Compound  Space group  Case  Theory  Remark  Result
BAs (boron arsenide)  #216  Sc substituting for B at the (111) coherent twin boundary, a rotation twin, charge 0, relative to its site in the bulk  PBEsol on rescaled r2SCAN geometries (VASP)  not checked against measurements; a lower structure may be missing  site energy (1.1 Å from the fault's middle towards the anion face, in hexagonal stacking) 0.095 eV; site energy (1.7 Å from the fault's middle towards the cation face, in cubic stacking) -0.075 eV
AlN  F-43m  Bi on N's site at the intrinsic stacking fault on (111), charge 0, relative to its site in the bulk  r2SCAN (VASP)  not checked against measurements  site energy (0.3 Å from the fault's middle towards the anion face, in hexagonal stacking) 0.350 eV; site energy (2.2 Å from the fault's middle towards the cation face, in hexagonal stacking) 0.079 eV; site energy (2.8 Å from the fault's middle towards the anion face, in cubic stacking) 0.117 eV; site energy (4.7 Å from the fault's middle towards the cation face, in cubic stacking) -0.169 eV; site energy (12.3 Å from the fault's middle towards the cation face, in cubic stacking) 0.011 eV